Calculated properties

aluminium arsenide (AlAs), B_Al defect; DD-RSH-CAM; closest boron–arsenic distance, charge state 0: 2.19 Å; distance of the B atom from the lattice site, charge 0: 0.02 Å